At the r2SCAN with HSE06 band edges level, C-site Mn in 3C-SiC (growth conditions chosen to minimise the dopant's formation energy, chemical potentials of -0.66 eV (Mn) and -0.46 eV (C) referenced to the elements) (remark: an unsure finite-size correction; not checked against measurements) shows a defect formation energy at the valence band maximum (q = +3) of 2.94 eV.

According to r2SCAN+rVV10 with HSE06 band edges, W-site Si in tungstenite (WS2) (No. 194) (growth conditions chosen to minimise the dopant's formation energy, chemical potentials of -0.17 eV (Si) and -0.66 eV (W) referenced to the elements) (remark: the defect may not keep this charge in a larger cell; not checked against measurements) has a defect formation energy at the valence band maximum (q = +1) of 4.07 eV.